a-Si$_3$N$_4$ with an areal density of 4.3 per nm² for NH$_2$ and 4.3 per nm² for NH, reaction N-H* + MoCl5 → N-MoCl4* + HCl at a full inhibitor layer of butylamine (bound by BuNH2 → C4H11N*; 1.7 per nm²), at a gas pressure of 10 Pa, in a 1.16 nm² simulation cell
functional: transition-state theory on r2SCAN+rVV10
remark: not checked against measurements; an unconfirmed saddle; its edge-sharing tetrahedra may be unusually reactive; one patch of a glass that a learned potential made; the slab has a lower form; with estimated vibrations
activation energy of the reaction from the adsorbed state, from the local Arrhenius slope at 400 °C: 0.70 eV
log10 A (s⁻¹), reaction from the adsorbed state, 400 °C: 13.2
log10 of the rate constant from the adsorbed state in s⁻¹ at 400 °C: 8.0
base-10 logarithm of the reverse rate coefficient in s⁻¹ at 400 °C: 11.5
log10 of the reaction probability per surface collision at 400 °C: 0.0

bare W(110), reaction Ru(tmm)(CO)3 → Ru(tmm)(CO)2* + CO* (Ru(tmm)(CO)3 = tricarbonyl(trimethylenemethane)ruthenium) at a full inhibitor layer of butanal (bound by butanal → C4H7O* + ½ H2; 4.0 per nm²), less one molecule per cell,, 1.48 nm² cell, gas at 10 Pa
functional: transition-state theory on rev-vdW-DF2//r2SCAN+rVV10
remark: not checked against measurements; from a constrained structure, not a true saddle; the inhibitors move aside, over an unknown barrier; the rate leaves out the wait in a deeper state, so may be far too fast; the top may be a constrained point on the way into the layer; with estimated vibrations
activation energy of the reaction from the adsorbed state, from the local Arrhenius slope at 250 °C: 1.33 eV
log10 of the rate constant from the adsorbed state in s⁻¹ at 250 °C: 0.7
base-10 logarithm of the reverse rate coefficient in s⁻¹ at 250 °C: -13.6
log10 of the reaction probability per surface collision at 250 °C: -11.2

non-crystalline SiO$_2$ with 4.1 surface OH groups per square nanometer, reaction [C6H4N3]* + Hf(NMe2)4 → NMe2* + [C6H4N3]Hf(NMe2)3 (Hf(NMe2)4 = tetrakis(dimethylamido)hafnium) at a full inhibitor layer of benzotriazole (bound by benzotriazole + OH* → C6H4N3* + H2O; 2.1 per nm²), less one molecule per cell,, at a gas pressure of 10 Pa, in a 1.45 nm² simulation cell
functional: transition-state theory on rev-vdW-DF2//r2SCAN+rVV10
remark: not checked against measurements; an unconfirmed saddle; one patch of a glass that a learned potential made; the reference layer relaxed to a lower form; the slab has a lower form; with estimated vibrations
activation energy of the reaction from the adsorbed state, from the local Arrhenius slope at 250 °C: 0.34 eV
log10 of the rate constant from the adsorbed state in s⁻¹ at 250 °C: 9.8
base-10 logarithm of the reverse rate coefficient in s⁻¹ at 250 °C: 1.2
log10 of the reaction probability per surface collision at 250 °C: -4.5

clean Mo(110), reaction Ru(EtCp)2 → C14H17Ru* + H* (by C-H scission; Ru(EtCp)2 = bis(ethylcyclopentadienyl)ruthenium) at a full inhibitor layer of (dimethylamino)trimethylsilane (bound by SiMe3(NMe2) → SiC5H14N* + ½ H2; 2.0 per nm²), less one molecule per cell,, at a gas pressure of 10 Pa, in a 1.54 nm² simulation cell
functional: transition-state theory on r2SCAN+rVV10
remark: not checked against measurements; an unconfirmed saddle; with estimated vibrations
activation energy of the reaction from the adsorbed state, from the local Arrhenius slope at 250 °C: 0.27 eV
log10 A (s⁻¹), reaction from the adsorbed state, 250 °C: 13.1
log10 of the rate constant from the adsorbed state in s⁻¹ at 250 °C: 10.5
base-10 logarithm of the reverse rate coefficient in s⁻¹ at 250 °C: 10.3
log10 of the reaction probability per surface collision at 250 °C: 0.0

amorphous Al2O3 with 7.2 OH per nm², reaction O-H* + Mo(NMe2)4 → O-Mo(NMe2)3* + HNMe2 (Mo(NMe2)4 = tetrakis(dimethylamido)molybdenum) at a full inhibitor layer of (dimethylamino)trimethylsilane (bound by SiMe3(NMe2) + H* → SiC3H9* + C2H7N; 2.7 per nm²), less one molecule per cell,, 1.11 nm² cell, gas at 10 Pa
functional: transition-state theory on rev-vdW-DF2//r2SCAN+rVV10
remark: not checked against measurements; its electronic state is in doubt; one patch of a glass that a learned potential made; the slab has a lower form; with estimated vibrations
activation energy of the reaction from the adsorbed state, from the local Arrhenius slope at 250 °C: 1.20 eV
log10 of the rate constant from the adsorbed state in s⁻¹ at 250 °C: -1.3
base-10 logarithm of the reverse rate coefficient in s⁻¹ at 250 °C: 6.8
log10 of the reaction probability per surface collision at 250 °C: -13.6

non-crystalline Ta$_2$O$_5$ with 4.7 surface OH groups per square nanometer, reaction O-H* + MoO2Cl2 → O-MoO2Cl* + HCl at a full inhibitor layer of (dimethylamino)trimethylsilane (bound by SiMe3(NMe2) + H* → SiC3H9* + C2H7N; 3.9 per nm²), at a gas pressure of 10 Pa, in a 1.27 nm² simulation cell
functional: transition-state theory on r2SCAN+rVV10
remark: not checked against measurements; from a constrained structure, not a true saddle; one patch of a glass that a learned potential made; the constraint may raise the top; the slab has a lower form; the true top may be higher; with estimated vibrations
activation energy of the reaction from the adsorbed state, from the local Arrhenius slope at 400 °C: 2.33 eV
log10 A (s⁻¹), reaction from the adsorbed state, 400 °C: 10.8
log10 of the rate constant from the adsorbed state in s⁻¹ at 400 °C: -6.6
log10 of the reaction probability per surface collision at 400 °C: -21.1

NH$_2$/OH/NH-terminated amorphous Si$_2$N$_2$O (1.7, 3.4 and 3.4 groups/nm², respectively), reaction O-H* + SiH4 → O-SiH3* + H2, at a gas pressure of 10 Pa, in a 1.18 nm² simulation cell
functional: transition-state theory on ωB97M-V//r2SCAN+rVV10
remark: r2SCAN+rVV10 missed its lab check on sticking probabilities; its edge-sharing tetrahedra may be unusually reactive; one patch of a glass that a learned potential made; the slab has a lower form
activation energy of the reaction from the adsorbed state, from the local Arrhenius slope at 250 °C: 1.42 eV
log10 of the rate constant from the adsorbed state in s⁻¹ at 250 °C: -2.2
base-10 logarithm of the reverse rate coefficient in s⁻¹ at 250 °C: -8.7
log10 of the reaction probability per surface collision at 250 °C: -14.3

clean Cu(111), reaction HfCl4 → HfCl3* + Cl* at a full inhibitor layer of CF3COOH (bound by CF3COOH → C2O2F3* + ½ H2; 6.1 per nm²), less one molecule per cell,, at a gas pressure of 10 Pa, in a 1.48 nm² simulation cell
functional: transition-state theory on rev-vdW-DF2//r2SCAN+rVV10
remark: not checked against measurements; from a constrained structure, not a true saddle; the inhibitors move aside, over an unknown barrier; the top may be a constrained point on the way into the layer; with estimated vibrations
activation energy of the reaction from the adsorbed state, from the local Arrhenius slope at 250 °C: 0.57 eV
log10 of the rate constant from the adsorbed state in s⁻¹ at 250 °C: 8.5
base-10 logarithm of the reverse rate coefficient in s⁻¹ at 250 °C: 3.1
log10 of the site-normalised forward rate (s⁻¹) at 250 °C, reverse step neglected: -0.3

monoclinic ZrO$_2$($\bar{1}$11), hydroxylated (4.5 bridging OH per nm²), reaction [C4H10O3P]H* + MoCl5 → [C4H10O3P]MoCl4* + HCl at a full inhibitor layer of butylphosphonic acid (bound by BuPO3H2 + OH* → PC4H10O3* + H2O; 4.5 per nm²), less one molecule per cell,, at a gas pressure of 10 Pa, in a 1.33 nm² simulation cell
functional: transition-state theory on HSE06-D3(BJ)//r2SCAN+rVV10
remark: not checked against measurements; an unconfirmed saddle; the reference layer relaxed to a lower form; with estimated vibrations
activation energy of the reaction from the adsorbed state, from the local Arrhenius slope at 400 °C: 0.90 eV
log10 of the rate constant from the adsorbed state in s⁻¹ at 400 °C: 5.3
log10 of the reaction probability per surface collision at 400 °C: -6.1

clean Ru(0001), reaction Ru(tmm)(CO)3 → Ru(tmm)(CO)2* + CO* (Ru(tmm)(CO)3 = tricarbonyl(trimethylenemethane)ruthenium) at a full inhibitor layer of acetylacetone (enol) (bound by Hacac → C5H7O2* + ½ H2; 2.5 per nm²), at a gas pressure of 10 Pa, in a 1.57 nm² simulation cell
functional: transition-state theory on rev-vdW-DF2//r2SCAN+rVV10
remark: not checked against measurements; from a constrained structure, not a true saddle; the inhibitors move aside, over an unknown barrier; the top may be a constrained point on the way into the layer; with estimated vibrations
activation energy of the reaction from the adsorbed state, from the local Arrhenius slope at 250 °C: 0.93 eV
log10 of the rate constant from the adsorbed state in s⁻¹ at 250 °C: 3.9
base-10 logarithm of the reverse rate coefficient in s⁻¹ at 250 °C: -12.2
log10 of the reaction probability per surface collision at 250 °C: -10.2

non-crystalline TiO$_2$ with 4.1 surface OH groups per square nanometer, reaction O-H* + Ru(tmm)(CO)3 → O-Ru(CO)3(tmm·H)* (Ru(tmm)(CO)3 = tricarbonyl(trimethylenemethane)ruthenium) at a full inhibitor layer of ethanol (bound by EtOH + OH* → C2H5O* + H2O; 4.1 per nm²), less one molecule per cell,, at a gas pressure of 10 Pa, in a 1.46 nm² simulation cell
functional: transition-state theory on rev-vdW-DF2//r2SCAN+rVV10
remark: not checked against measurements; one patch of a glass that a learned potential made; with estimated vibrations
activation energy of the reaction from the adsorbed state, from the local Arrhenius slope at 250 °C: 1.33 eV
log10 of the rate constant from the adsorbed state in s⁻¹ at 250 °C: -0.2
base-10 logarithm of the reverse rate coefficient in s⁻¹ at 250 °C: 3.3
log10 of the site-normalised forward rate (s⁻¹) at 250 °C, reverse step neglected: -9.7

non-crystalline HfO$_2$ with 6.7 surface OH groups per square nanometer, reaction O-H* + HfI4 → O-HfI3* + HI at a full inhibitor layer of bis(dimethylamino)dimethylsilane (bound by SiMe2(NMe2)2 + H* → SiC4H12N* + C2H7N; 1.7 per nm²), less one molecule per cell,, at a gas pressure of 10 Pa, in a 1.19 nm² simulation cell
functional: transition-state theory on HSE06-D3(BJ)//r2SCAN+rVV10
remark: not checked against measurements; from a constrained structure, not a true saddle; one patch of a glass that a learned potential made; the top may be a constrained point on the way into the layer; with estimated vibrations
activation energy of the reaction from the adsorbed state, from the local Arrhenius slope at 250 °C: 0.16 eV
log10 of the rate constant from the adsorbed state in s⁻¹ at 250 °C: 11.9
log10 of the reaction probability per surface collision at 250 °C: 0.0

bare NiAl(110) slab, reaction aniline → NHPh* + H* (by N-H scission), at a gas pressure of 10 Pa, in a 0.92 nm² simulation cell
functional: transition-state theory on r2SCAN+rVV10
remark: this method missed its lab check on sticking probabilities
activation energy of the reaction from the adsorbed state, from the local Arrhenius slope at 250 °C: 0.88 eV
log10 A (s⁻¹), reaction from the adsorbed state, 250 °C: 13.1
log10 of the rate constant from the adsorbed state in s⁻¹ at 250 °C: 4.6
base-10 logarithm of the reverse rate coefficient in s⁻¹ at 250 °C: 4.7
log10 of the reaction probability per surface collision at 250 °C: -3.5